Simulation summary

## CsLuInF7 [Amm2]
GGA-PBEsol results
min. optical phonon freq. at Γ (imag. as negative): 52.15 1/cm
mean high-frequency relative permittivity: 2.448
isotropically averaged refractive index n(λ → ∞): 1.565

## HgIn2Se2Te2 [#5]
DFT-LDA results
min. optical phonon freq. at Γ (imag. as negative): 40.42 1/cm

## MgCd7SSe7 [P3m1]
mBEEF results
formation energy per atom: -0.78 eV atom⁻¹

## Mg3Zn4S5Se2 [#160], strained +1.2% in shear between [0001] and [11-20]
GGA-PBEsol results
remark: without LO-TO splitting
ω_max(Γ): 396 1/cm

## Li2AlIrO4 [#10], +2% biaxial strain in (100), no Poisson relaxation
HSE results
calculated bandgap energy: 3.38 eV

## Ga2AlP2Sb [#156], under 3 GPa pressure
GGA-PBEsol results
remark: without LO-TO splitting
ω_max(Γ): 435 1/cm

## double perovskite Ba2LuSbO6
GGA-PBEsol results
remark: without LO-TO splitting
ω_max(Γ): 756 1/cm

## L11 PtCu [#166], (11-20)-plane biaxial strain: +1.5%
HSE03 results
V/N: 14.0 Å³ per atom

## YScSe2 [#123]
GGA-PBEsol results
V/N: 21.5 Å³ per atom

## InGaAl2N4 [#166]
GGA-PBEsol results
min. optical phonon freq. at Γ (imag. as negative): 104.8 1/cm
orientation-averaged phonon thermal conductivity at 300 K: 9.759 W/m·K
phonon thermal conductivity perpendicular to the c-axis at 300 K: 11.02 W/m·K
c-axis κ_lat at 300 K: 7.247 W/m·K
isotropic average of the lattice thermal conductivity tensor at 300 K in the absence of isotopic disorder: 9.788 W/m·K

## NaIrTe2 [#194], (0001)-plane biaxial strain: -1.5%
GGA-PBEsol results
remark: without LO-TO splitting
ω_max(Γ): 194 1/cm

## Zr2MoRh [P4/mmm], on the lattice of Zr2MoAg
vdW-DF3-opt1 results
density of states within about 0.2 eV of the Fermi energy: 0.916 states/eV per atom
mean magnitude of the group velocity on the Fermi surface: 3.089 10⁵ m/s